* Sn3SSe5 (No. 146), biaxial ε∥ = -1.5%, (0001) plane: LAK orientationally averaged effective hole mass (harmonic average) 0.495 mₑ
* ScInO3 (No. 155), biaxial ε∥ = +3%, (0001) plane: optB86b-vdW orientationally averaged effective hole mass (harmonic average) 2.505 mₑ
* SnS (No. 187): LDA elastic stiffness constant C13 49.59 GPa, elastic stiffness constant C33 165.4 GPa, elastic stiffness constant C44 25.44 GPa, Hill-averaged Poisson ratio 0.356, polycrystalline longitudinal sound velocity 3.836 km s⁻¹, isotropic aggregate VS 1.815 km s⁻¹; vs expt.: SnS (Pnma): Poisson's ratio 0.37 (ultrasonic pulse echo), longitudinal speed of sound 3715 m/s (ultrasonic pulse echo), transverse speed of sound 1701 m/s (ultrasonic pulse echo)
* MoPt2-type VNi2: LDA DOS within ~0.2 eV of EF 0.854 states/eV per atom, mean Fermi velocity ⟨vF⟩ 3.508 10⁵ m/s
* TiAlP2 (P-4m2): BLYP DOS within ~0.2 eV of EF 0.847 states/eV per atom, mean Fermi velocity ⟨vF⟩ 2.006 10⁵ m/s, spin polarization near EF 63.18 %, highest spin magnetic moment among all atomic sites 0.693 μ_B
* ordered CdSe0.5Te0.5 (No. 166): GGA-PBEsol density 7.320 g/cm³, average nearest-neighbor distance ⟨dNN⟩ 2.870 Å, lattice parameter a 4.077 Å, length of lattice vector c 20.39 Å, mean distance d_avg of the 6 nearest atoms from the Cd site 2.905 Å
* PdIn2 (No. 160), in the unit cell of AuIn2: vdW-DF-cx calculated band gap Eg 0.0 eV
* ordered InAs0.625Sb0.375 (No. 6), biaxial ε∥ = +1.5%, (100) plane: GGA-PBE average volume per atom 33 Å³/atom
* CoAg2Al (P3m1): GGA-PBE (remark: doubtful) highest spin magnetic moment among all atomic sites 1.125 μ_B
* ordered W0.5Mo0.5S1.5Se0.5, sheet, +1.6% in-plane uniaxial strain perpendicular to the shortest lattice vector: r²SCAN in-plane transverse strain -0.356 %
* NbWS4, sheet, +0.8% biaxial strain in its plane: r²SCAN average nearest-neighbor distance ⟨dNN⟩ 2.428 Å, vertical height h between the lowest and highest atoms 3.102 Å, smallest first-neighbour distance of tungsten 2.415 Å, d_max from W to its first coordination shell 2.431 Å
* ordered Mg0.5Cd0.25Zn0.25O (No. 123), P4mm ordering, 57% unlike pairs: GGA-PBE energy relative to the P4mm ordering with 29% unlike pairs 2.910 meV per atom
* Zn2SSe (P3m1), +2% biaxial strain in the (0001) plane, other dimensions held: LDA min. optical phonon freq. at Γ (imag. as negative) 60.21 cm⁻¹
* LaGdV2O6 (No. 123): r²SCAN (remark: not the ground state; doubtful) DOS within ~0.2 eV of EF 0.641 states/eV per atom, spin polarization near EF 33.82 %
* ZrRuN2 (No. 166), -1.5% uniaxial strain parallel to [11-20]: optB88-vdW strain energy 3.380 meV per atom, uniaxial normal stress (compression negative) -6.669 GPa
* ordered W0.5Mo0.5Se2, sheet, biaxial in-plane strain ε = +3%: GGA-PBE electron affinity (EA) 4.2 eV
* ordered SnS0.5Se0.25Te0.25 (No. 6), (001)-plane biaxial strain: -1.5%, cell clamped out of plane: HSE06@PBE calculated minimum vertical band gap 1.080 eV
* HfTiW2Si4 (Pm): LAK (remark: doubtful: it includes the strain energy of another functional's geometry) E_f -0.3 eV atom⁻¹
* WHfSe2Te2 (No. 187), uniaxial [11-20] strain of +2%, laterally clamped: GGA-PBEsol calculated band gap Eg 0.0 eV
* Ca2MgPdHg (No. 44): GGA-PBEsol density 5.614 g/cm³, average nearest-neighbor distance ⟨dNN⟩ 2.897 Å, lattice parameter a 4.392 Å, unit-cell parameter b 8.929 Å, length of lattice vector c 6.207 Å, mean distance d_avg of the 3 nearest atoms from the Hg site 2.852 Å
* ZrNi6Si6 (No. 191), uniaxial [0001] strain of +1.5%, laterally clamped: LDA calculated band gap Eg 0.0 eV
* Ba2La2MnO6 (No. 139), -1.5% uniaxial strain parallel to [110]: MACE-MPA-0 (machine-learned potential) average volume per atom 17 Å³/atom
* Pb6C5Ge (No. 156): PET-OMAD-S (machine-learned potential) (remark: doubtful: it includes the strain energy of another functional's geometry) E_f 1.3 eV atom⁻¹
* MnFeNi6 (No. 123): SevenNet-l3i5 (machine-learned potential) elastic stiffness constant C44 109.2 GPa